{"compound": "LiYB4H16", "space_group": "No. 111", "system": "neutral Vac_{B} defect, 44 atoms/cell", "method": "r2SCAN+D3(BJ)", "total spin moment m_s of the cell [Bohr magnetons]": 1, "maximum atom-resolved spin moment [Bohr magnetons]": 0.366}
{"compound": "NaIrS2", "space_group": "P-3m1", "system": "(10-10) surface, 15.7 Å film", "method": "HSEsol", "calculated band-gap energy [eV]": 1.2}
{"compound": "Ta2W3S9Se", "space_group": "No. 160", "system": "neutral Vac_{W} defect (site 2 of 3), pure-element reservoirs, 45-atom supercell", "method": "r2SCAN meta-GGA", "remark": "doubtful: it includes the strain energy of another functional's geometry", "energy of formation [eV]": 5.6}
{"compound": "PtAgF4", "space_group": "No. 69", "system": "Cd_{Ag} defect, 1 in every 4 substituted", "method": "rMS-RPBEl", "remark": "doubtful: it includes the strain energy of another functional's geometry", "substitution energy E_sub [eV]": -2.7}